Q: What does DFT-HSE06 give for Ti on Mg's site next to a vacancy of Mg in MgO [Fm-3m] (charge +2, spin 1, about C2v symmetry, nucleus: Mg with 6 O at 2.06 to 2.13 Å, 2.13 Å from the atom with the most spin) (remark: HSE06, which gave the structure, may spread the hole too far; the isotropic part lacks core polarization)?
A: The A_iso(²⁵Mg) is 1.77 MHz and the anisotropic ²⁵Mg hyperfine coupling constant b (A∥ = a + 2b) is 0.10 MHz.